Computed values

* the aqueous cleavage of the Si-Si bond of SiH2(SiH3)-SiH3 (a cluster model of silicon) by water (helped by HF), 3 further explicit waters, etchant at 1 mol/L, direct path with no adduct: ωB97M-V/SMD//B3LYP-D4 (remark: this method missed its lab check) ΔEel(separated reactants → reactant complex) -20.8 kJ mol⁻¹, electronic energy of the transition state relative to the separated reactants (Si-O forms, Si-Si breaks and 4 H transfers) 96.2 kJ/mol, electronic energy of the post-reaction complex with respect to the separated reactants -80.8 kJ mol⁻¹
* the gas-phase reaction Ni(dmap)2 → Ni(dmap) + dmap, dmap: 1-dimethylamino-2-propoxide: CCSD(T)//PBE0-D3(BJ) (remark: not checked against measurements; a ground state's spin is unsure; the program warned about an electronic state) ΔHr(T = 298 K) 487.8 kJ mol⁻¹
* graphite (0001), one impact of a neutral 42 eV Ar atom, incident along the normal, aimed at a point 0.1 Å from the highest C atom, on a line that passes 0.10 Å from C at the top and 1.36 Å from C at the top, slab at 0 K, at the moment of the greatest force on the projectile: r²SCAN molecular dynamics (remark: one trajectory, not a mean) force acting on the projectile 43.1 eV/Å, distance between the projectile and the nearest C atom 1.31 angstrom, signed depth of the projectile from the uppermost host atom (positive downward) -0.98 angstrom, Ek(projectile) 14.13 eV
* freestanding HfO2 membrane with (011) faces and 8 cation layers, derived from the polar oIII polymorph (Pca2_1), polar axis c, with 2 H2O taken up on each face per 37 Å² cell: one-shot HSE06 on r²SCAN+rVV10 orbitals and geometries (remark: not checked against measurements; sensitive to the arrangement of H; the k-mesh can miss a band edge) electron affinity (EA) based on the bulk conduction band edge, on the face with positive polarisation charge -0.83 eV, bulk-referenced electron affinity (negative polarization face) 1.61 eV
* hydroxylated (101) face of α-cristobalite SiO2 with 4.9 OH nm⁻² present as single silanols, band of the O-H stretch of weakly hydrogen-bonded OH bonded to Si (one mode per cell) at the reacting site after the step O-HfCl3* + H2S → O-HfCl2(SH)* + HCl (earlier: HfCl4 binds at O-H and loses Cl as HCl), 1.6 nm² cell: r²SCAN+rVV10 (remark: such values missed their lab check in r2SCAN+rVV10; the product may have lower forms) ν̃_harm 3396 cm⁻¹, harmonic frequency with H replaced by D 2476 cm⁻¹
* bare TiN(100), reaction Ru(PhEt)(Et-chd) → Ru(PhEt)* + Et-chd* (Ru(PhEt)(Et-chd) = (1-ethyl-1,4-cyclohexadiene)(ethylbenzene)ruthenium) at a full inhibitor layer of trimethoxy(propyl)silane (bound by Si(nPr)(OMe)3 → SiC5H13O2* + CH3O*; 1.7 per nm²), 1.78 nm² cell, gas at 10 Pa: transition-state theory on r²SCAN+rVV10 (remark: not checked against measurements; from a constrained structure, not a true saddle; its electronic state is in doubt; with estimated vibrations) base-10 logarithm of the Arrhenius A factor for reaction from the adsorbed precursor state in s⁻¹ at 250 °C 13.9, log10 of the first-order rate constant for reaction of the adsorbed species, in s⁻¹, at 250 °C -26.9
* the gas-phase dissociative ionization e⁻ + GeH(NH2)3 → Ge(NH2)3 + H⁺ + 2 e⁻: PBE0-D3(BJ)//ωB97X-D3(BJ) (remark: not checked against measurements) reaction threshold energy from thermochemistry at 0 K 16.91 eV
* RhCl3(a) → RhCl2(a) + Cl(a) on the Rh(111) facet: r²SCAN+rVV10//rev-vdW-DF2 (remark: this method puts whole depositions too far uphill; the slab's lower magnetic state isn't used) reaction energy for separately adsorbed reactants and products -0.42 eV
* amorphous Al2O3/amorphous SiO2 heterostructure, Si atom (bonded to 4 O at 1.59 to 1.65 Å; 3.5 Å from the defect's centre; 2.2 Å into the amorphous SiO2 from the interface) at an O vacancy (charge 0; 1.2 Å into the amorphous Al2O3 from the interface) in a stack: HSE06 ΔSCF (remark: atoms' shifts narrowly missed their lab check; one small model of the interface; the frozen core made Si's shifts 12% too large in test molecules) core-level shift (CLS) of Si 2p from its mean binding energy inside the pristine (defect-free) amorphous SiO2 -0.55 eV
* H-precovered 4H-SiC(0001) surface with bilayer steps, bare only where the reaction needs open sites, reaction Si2H6(g) → SiH3* + SiH3* (dissociative adsorption; SiH3 goes to the C atom and SiH3 to the Si atom) at an atom of a step's edge and a top atom bonded to it (bare C and bare Si), 2.62 nm² cell: rev-vdW-DF2//r²SCAN+rVV10 (remark: not checked against measurements) energy of adsorption before reaction, with negative values for bound states -0.65 eV, reaction energy relative to the separated reactants -2.47 eV
* zinc indium gallium oxide (ZnInGaO4) (R3m), substitutional Nb impurity at the Zn site, ordered model, charge +3, no free-carrier scattering, averaged over directions: PBEsol (partly with r²SCAN force constants) + T-matrix and Boltzmann transport (remark: the same calculation in r2SCAN missed its lab check on dopants that give free carriers; the defect's scattering is probably a little low; the real, disordered material conducts heat much less well) critical defect density nc for a 10% loss of lattice thermal conductivity (LTC) at 300 K 2.1e+19 cm^-3, critical defect density nc for a 50% loss of lattice thermal conductivity (LTC) at 300 K 4.6e+20 cm^-3
* (21-31) twin boundary in hcp Ru with P solute, most stable site, one solute atom per 0.93 nm²: r²SCAN nearest Ru neighbor distance of the P solute 2.19 angstrom, atoms-in-molecules (AIM) charge of the P solute atom -0.13 e, V_Voronoi of the P solute 11.7 Å³
* NH adsorbed on Mo/Si-terminated tetragonal MoSi2(110): rev-vdW-DF2 nearest-neighbour N_ads–Si_surf distance 1.83 angstrom, nearest-neighbour N_ads–Mo_surf distance 2.57 angstrom, N-H bond length of the adsorbed species 1.03 angstrom
* amorphous ternary oxide containing indium and gallium in a mole ratio of 2 to 1, O atom (bonded to 3 In and 1 Ga; to 4 In without the defect; 2.70 Å from the defect) at interstitial H (charge -1; as H on metal; nearest metals In at 1.9 Å, In at 1.9 Å, In at 2.8 Å, In at 3.0 Å and In at 3.3 Å): r²SCAN (remark: not checked against measurements; a learned potential made the glass; usually not the lowest form at this charge; includes a lasting rearrangement of the glass; without the cell's charged background, about 0.2 eV higher per unit of positive charge; with the core hole its sign may differ) O 1s binding energy shift without final-state effects, relative to the O average in the defect-free film -0.13 eV, initial-state ΔBE(O 1s) vs. the same atom without the defect -0.85 eV
* titanium at a Σ5 coincidence-site-lattice symmetric tilt boundary in fcc Ir, (310) plane and [001] tilt axis, substituting for Ir, 1.07 solute atoms per nm²: r²SCAN shortest Ti–Ir interatomic distance 2.61 angstrom, titanium solute charge by Bader partitioning 1.63 e, additional expansion perpendicular to the boundary plane vs. the clean boundary 0.00 angstrom
* OH- and H-passivated Si(100)-2×1 (one of each per dimer, OH lining one side of the row and H the other), C atom (in C5H2F6O2; bonded to 3 F and C; one of 2 alike) of reacted hexafluoroacetylacetone (enol) (inserted into a surface Si-Si bond), coverage 0.85 per nm²: r²SCAN+rVV10 (remark: other products may be lower) C–F bond length 1.34 angstrom, C–C bond length 1.54 angstrom, Δz above the uppermost heavy atom of the adsorbate-free surface 1.1 angstrom